| Crystal | Space group | System | Functional | Remark | Result |
|---|---|---|---|---|---|
| La4GaPS2 | P2/m, #10 | - | PBEsol | doubtful | electron-phonon coupling constant λ 0.222; electrons' mean free path at 300 K 6.979 nm |
| Ta2AuAl | Cmm2 | on the lattice of Ta2AuZn | r²SCAN | doubtful | electron-phonon coupling constant λ 0.442 |
| ScSi2 | Cmcm, #63 | - | PBEsol | - | electron-phonon coupling constant λ 0.377; electrons' mean free path at 300 K 8.987 nm |
| TaTiN2 | Pmn21 | on the lattice of TaWN2 | PBEsol | - | electron-phonon coupling constant λ 0.753; electrons' mean free path at 300 K 1.891 nm |